When NpCl3 [P6_3/m] is calculated with r2SCAN+U, the Np atomic magnetic moment μ(Np) is 3.78 Bohr magnetons.